ScPb2TaO6 (Amm2), -0.5% uniaxial strain along [001]; PBEsol; a: 8.096 Å; b-axis length: 5.768 Å; unit-cell edge length c: 5.809 Å; theoretical density: 9.014 g/cm³; mean nearest-neighbor separation: 2.041 Å; minimum first-shell distance around Ta: 1.894 Å
CdSbAlS4 (I-4), at 1.5 GPa; PBEsol; a: 5.421 Å; unit-cell edge length c: 11.15 Å; theoretical density: 3.947 g/cm³; mean nearest-neighbor separation: 2.351 Å; minimum first-shell distance around S: 2.260 Å; longest S–X distance (X = first-shell neighbor): 2.639 Å
SnZnO₂ (Pm, #6); r2SCAN+D3(BJ); a: 4.775 Å; b-axis length: 3.356 Å; unit-cell edge length c: 11.00 Å; theoretical density: 6.113 g/cm³; mean nearest-neighbor separation: 2.055 Å; angle between the a and c axes of the conventional cell: 92.57 °
TaMoN2 (P3m1), +0.5% uniaxial strain along [0001]; r²SCAN; a: 2.885 Å; unit-cell edge length c: 11.59 Å; theoretical density: 12.12 g/cm³; mean nearest-neighbor separation: 2.187 Å; minimum first-shell distance around Mo: 2.144 Å; longest Mo–X distance (X = first-shell neighbor): 2.242 Å
MgTa₂O₆ (P4₂/mnm, #136), -1.6% uniaxial strain along [001]; PBEsol; a: 4.751 Å; unit-cell edge length c: 9.034 Å; theoretical density: 7.855 g/cm³; mean nearest-neighbor separation: 1.984 Å; minimum first-shell distance around Mg: 2.080 Å; longest Mg–X distance (X = first-shell neighbor): 2.084 Å; vs lab value: unstrained MgTa2O6 (trirutile, P42/mnm): a = 4.719, c = 9.2 Å
YDy3Ni4Sb4 (P-43m), at 12 GPa; PBEsol; a: 6.065 Å; theoretical density: 9.662 g/cm³; mean nearest-neighbor separation: 2.625 Å; Dy-site bond length averaged over the 4 nearest neighbours: 2.625 Å
Mg₃ZnO₄ (C2/m, #12), +0.5% biaxial strain in the (001) plane; PBE; a: 10.06 Å; b-axis length: 3.037 Å; unit-cell edge length c: 5.214 Å; theoretical density: 4.286 g/cm³; mean nearest-neighbor separation: 2.121 Å; minimum first-shell distance around Mg: 2.111 Å
HfTi₃Si₄ (Pm, #6); PBE; a: 5.079 Å; b-axis length: 3.681 Å; unit-cell edge length c: 6.646 Å; theoretical density: 5.807 g/cm³; mean nearest-neighbor separation: 2.513 Å; angle between the a and c axes of the conventional cell: 90.52 °